monoclinic C$_{10}$H$_{6}$Ga$_{2}$F$_{4}$N$_{4}$ in C2/m, monoclinic, ε_[001] = +1.5%, uniaxial
functional: rVV10
strain energy: 0.047 meV per atom
uniaxial stress (tension positive): 0.048 GPa

SrRhO6Cl in P312
functional: SevenNet-0+D3(BJ) (machine-learned potential)
lowest optical phonon frequency at Γ (imaginary shown as negative): -155.9 1/cm